Calculated properties

Ba4HfO6 [R-3c]
functional: r2SCAN meta-GGA
bulk elastic modulus: 84 GPa

Mg2PdSn [Pmmn]
functional: r2SCAN meta-GGA
V_zz at the Mg nucleus: 0.48 ×10²¹ V/m²
asymmetry parameter of the electric field gradient at Mg: 0.82
size of the Mg NMR quadrupolar coupling C_Q: 2.31 MHz
highest ν_NQR(Mg): 0.628 MHz
V_zz at the Pd nucleus: -0.37 ×10²¹ V/m²
asymmetry parameter of the electric field gradient at Pd: 0.08

CaAgAuSi2 [I-4m2]
functional: r2SCAN meta-GGA
bulk elastic modulus: 96 GPa

KAuS3 [C2/c]
functional: r²SCAN+SOC
energy separation of the spin-split valence bands: 0.00 meV
spin-splitting parameter α of the valence band: 0.00 eV Å
conduction-band spin splitting Δ_c: 0.00 meV
spin-splitting coefficient α_CB: 0.00 eV Å

Na2BaS2 [P-3m1]
functional: r²SCAN+rVV10
hole eff. mass (ab plane): 2.4 m0
c-axis hole effective mass: 2.5 m0

TiRhPtAl [I-4m2]
functional: r2SCAN meta-GGA
L* value: 78
a*: 0.00
b* coordinate in CIELAB colour space: 2
CIELAB chroma C*: 2

AgZn6Al2 [C2/m]
functional: r2SCAN meta-GGA
interband contribution to ε_2 at 0.5 eV: 22
interband contribution to ε_2 at 0.75 eV: 12
interband contribution to ε_2 at 1 eV: 13
interband contribution to ε_2 at 1.25 eV: 20
interband contribution to ε_2 at 1.5 eV: 32
interband contribution to ε_2 at 2 eV: 43

lutetium molybdate [Pbcn]
functional: r2SCAN meta-GGA
average volume per atom: 19.9 Å³ per atom

NiRh2Te2 [Ibam]
functional: r2SCAN meta-GGA
formation energy per atom: -0.28 eV/atom

CuGaGeTe4 [I-4]
functional: r²SCAN+rVV10
effective mass of conduction electrons within the a–b plane: 0.51 m0
effective mass of electrons along the crystallographic c axis: 0.37 m0

ScMnP [Pnma]
functional: r2SCAN meta-GGA
magnetization: 0.75 T
electron spin polarisation at ε_F: -87 %

magnesium sulfite [R-3]
functional: r2SCAN meta-GGA
modulus of rigidity: 39.8 GPa
Young's modulus: 102 GPa
Poisson's ratio: 0.28
density ρ: 2.94 g/cm^3
bulk modulus: 78.7 GPa
universal anisotropy: 0.81

BWO [Cmc2_1]
functional: HSE06 hybrid DFT
calculated E_g: 3.59 eV

strontium copper tungstate [C2/m]
functional: r2SCAN meta-GGA
m*_DOS (electrons): 8.3 m0
300 K effective density of conduction-band states N_C: 6e+20 per cm³
splitting between the lowest CB and the next like-spin CB: 1.40 eV
hole effective mass m_p*: 2.2 m0
hole density-of-states effective mass: 4.8 m0
valence-band effective DOS at 300 K: 2.7e+20 per cm³

CaY2HfN4 [P2/m]
functional: HSE06 hybrid DFT
calculated E_g: 0.49 eV

K3UO2F5 [I4_1/a]
functional: r2SCAN meta-GGA
mean K Bader volume: 19.5 Å^3
mean U Bader volume: 13.9 Å^3
mean O Bader volume: 18.5 Å^3
mean F Bader volume: 15.8 Å^3

CrV3O8 [Cm]
functional: r²SCAN+U
calculated E_g: 0.13 eV

Ba6TeSe3S2 [C2/m]
functional: r²SCAN+rVV10
B/G: 1.73
compressional wave velocity: 3.86 km/s
transverse speed of sound: 2.20 km/s
average sound velocity: 2.45 km/s
θ_D: 221 K
minimum lattice thermal conductivity: 0.42 W/(m·K)

Ba2MgNbO6 [Fm-3m]
functional: r2SCAN meta-GGA
plasma frequency ω_p: 1.79 eV
Fermi velocity v_F (rms): 1.93 ×10⁵ m/s
product of resistivity and mean free path: 30.6 ×10⁻¹⁶ Ω m²
transport spin polarization P_t: -100 %

MgAg6Al2 [P42/mnm]
functional: r2SCAN meta-GGA
calculated E_g: 0.00 eV

WRu3 [Pmm2]
functional: r2SCAN meta-GGA
plasma frequency ω_p: 6.44 eV
Fermi velocity v_F (rms): 5.12 ×10⁵ m/s
product of resistivity and mean free path: 6.64 ×10⁻¹⁶ Ω m²
minimum plasma frequency: 5.97 eV
max. plasma freq.: 7.22 eV
resistivity × MFP along the best axis: 5.31 ×10⁻¹⁶ Ω m²

Pd12P5 [I4/m]
functional: r2SCAN meta-GGA
L* value: 77
a*: 1
b* coordinate in CIELAB colour space: 3
CIELAB chroma C*: 3

CePtGa3 [I4mm]
functional: r2SCAN meta-GGA
plasma frequency ω_p: 3.29 eV
Fermi velocity v_F (rms): 3.61 ×10⁵ m/s
product of resistivity and mean free path: 17.7 ×10⁻¹⁶ Ω m²
minimum plasma frequency: 2.84 eV
max. plasma freq.: 3.50 eV
resistivity × MFP along the best axis: 16.2 ×10⁻¹⁶ Ω m²

Ca3IrAl3Ge2 [P-62m]
functional: r2SCAN meta-GGA
mean Ca Bader volume: 13.3 Å^3
mean Ir Bader volume: 39.3 Å^3
mean Al Bader volume: 11.8 Å^3
mean Ge Bader volume: 33.2 Å^3

BaPd2Cu3 [P6/mmm]
functional: r2SCAN meta-GGA
mean Ba Bader volume: 23.4 Å^3
mean Pd Bader volume: 18.6 Å^3
mean Cu Bader volume: 15.1 Å^3

Mg2Ga4Ge [I4/mmm]
functional: r2SCAN meta-GGA
4p-projected electron count per Ge site in the occupied bands: 3.0
occupied Ge 4p band center relative to the Fermi level: -3.62 eV

SrTiPt2Zn [I-4m2]
functional: r2SCAN meta-GGA
Sr-4d N(E_F) per eV per Sr atom: 0.63
Ti-3d N(E_F) per eV per Ti atom: 1.84
Pt-5d N(E_F) per eV per Pt atom: 0.23
Zn-3d N(E_F) per eV per Zn atom: 0.008

Y4Ge2N [I4/mmm]
functional: r2SCAN meta-GGA
Y-4d N(E_F) per eV per Y atom: 1.10
Ge-4s N(E_F) per eV per Ge atom: 0.008
Ge-4p N(E_F) per eV per Ge atom: 0.10
N-2p N(E_F) per eV per N atom: 0.077

LiCe3SiS7 [P6_3]
functional: r2SCAN meta-GGA
Ce atomic magnetic moment μ(Ce): 0.99 Bohr magnetons

La2NCl3 [Ibam]
functional: r2SCAN meta-GGA
mean Bader charge on lanthanum atoms: 2.00 e
mean Bader charge on nitrogen atoms: -1.66 e
mean Bader charge on chlorine atoms: -0.78 e

Sn3S2Br2 [C2/m]
functional: r²SCAN+rVV10 shifted to the HSE06 gap
index of refraction at 31° to the a-axis for a wavelength of 589 nm: 3.31
index of refraction along b at a wavelength of 589 nm: 3.48
refractive index n for 589 nm light polarised at 47° to the c axis: 3.84

Ta5Cu4Si4 [I4/m]
functional: r2SCAN meta-GGA
V_zz at the Cu nucleus: -1.09 ×10²¹ V/m²
asymmetry parameter of the electric field gradient at Cu: 0.08
size of the Cu NMR quadrupolar coupling C_Q: 5.82 MHz
highest ν_NQR(Cu): 2.92 MHz
V_zz at the Si nucleus: 0.81 ×10²¹ V/m²
asymmetry parameter of the electric field gradient at Si: 0.06